Q: What does r2SCAN+SOC give for the neutral zinc vacancy (VZn) (site 2 of 2) in MgIr4Zn2Ga in No. 123 (32-atom supercell, referenced to the pure elements) (remark: doubtful: it includes the strain energy of another functional's geometry)?
A: The formation enthalpy is 3.33 eV.

Q: What does HSE06 give for a neutral Sr-on-Ca antisite in Sr2Ca6IrPd in Fm-3m (40-atom cell, from the pure elements) (remark: doubtful: it includes the strain energy of another functional's geometry)?
A: The formation enthalpy is 0.18 eV.

Q: What does rMS-RPBEl give for a neutral selenium interstitial (Se_i) in Hf2Se3 in No. 11 (selenium-rich, 30 atoms/cell) (remark: doubtful: it includes the strain energy of another functional's geometry)?
A: The formation enthalpy is 1.72 eV.

Task: estimate the r²SCAN result for the neutral fluorine vacancy (VF) in NaAgF2 in No. 194 (32-atom supercell, referenced to the pure elements) (remark: doubtful: it includes the strain energy of another functional's geometry).
Answer: formation enthalpy 4.29 eV

Q: What does rev-vdW-DF2 give for neutral aluminum on the titanium site (AlTi) in Ti2Al5 in No. 2 (aluminum-rich, 28 atoms/cell) (remark: doubtful: it includes the strain energy of another functional's geometry)?
A: The formation enthalpy is -0.53 eV.

Q: What does MS0 give for neutral sulfur on the phosphorus site (SP) in a sheet of AuPS2 (32-atom supercell, referenced to the pure elements) (remark: doubtful: it includes the strain energy of another functional's geometry)?
A: The formation enthalpy is 2.32 eV.

Q: What does HSE06 give for the neutral aluminum vacancy (VAl) in CuAl2Se4 in No. 111 (28-atom supercell, referenced to the pure elements) (remark: doubtful: it includes the strain energy of another functional's geometry)?
A: The formation enthalpy is 3.26 eV.

Q: What does rVV10 give for the neutral selenium vacancy (VSe) (site 4 of 4) in Sn2PtS2Se4 in No. 156 (36-atom supercell, referenced to the pure elements)?
A: The formation enthalpy is 0.96 eV.

Q: What does SevenNet-l3i5+D3(BJ) (machine-learned potential) give for a neutral Ti vacancy (site 2 of 2) in MgZrTiO5 in Cm (48-atom cell, from the pure elements)?
A: The formation enthalpy is 12.04 eV.

Task: estimate the PBEsol result for the neutral oxygen vacancy (VO) (site 3 of 3) in Ba3Ta2O7 in No. 139 (24-atom supercell, referenced to the pure elements).
Answer: formation enthalpy 6.50 eV

Task: estimate the r2SCAN+SOC result for a neutral nitrogen interstitial (N_i) in Ti4SnN2O in No. 187 (32-atom supercell, referenced to the pure elements) (remark: doubtful: it includes the strain energy of another functional's geometry).
Answer: formation enthalpy 1.07 eV

Task: estimate the WC result for the neutral cadmium vacancy (VCd) in ordered Cd0.25Hg0.25Zn0.5Te in No. 38 (32-atom supercell, referenced to the pure elements) (remark: doubtful: it includes the strain energy of another functional's geometry).
Answer: formation enthalpy 2.50 eV

Task: estimate the r2SCAN+D3(BJ) result for neutral platinum on the titanium site (PtTi) in TiPtSTe3 in No. 156 (24-atom supercell, referenced to the pure elements).
Answer: formation enthalpy 2.49 eV

Q: What does r²SCAN give for the neutral antimony vacancy (VSb) (site 1 of 3) in ordered GaP0.5Sb0.5 in No. 1 (24-atom supercell, referenced to the pure elements)?
A: The formation enthalpy is 2.68 eV.

Q: What does r2SCAN+SOC give for a neutral titanium interstitial (Ti_i) in Ti7MoC4 in No. 160 (24-atom supercell, referenced to the pure elements)?
A: The formation enthalpy is 4.65 eV.

Task: estimate the HSE06+D3(BJ) result for neutral chlorine on the sulfur site (ClS) in ZrSHCl in No. 160 (28-atom supercell, referenced to the pure elements) (remark: doubtful: it includes the strain energy of another functional's geometry).
Answer: formation enthalpy 1.20 eV